With DFT-HSE06, we obtain for orthorhombic Ba₂HgSb₂ in Cmc2₁ a calculated least direct gap of 0.50 eV.
Calculations on monoclinic MgAu₄Sn₅ in Cm with DFT-r2SCAN yield a net magnetic moment of 0.00 μB/atom.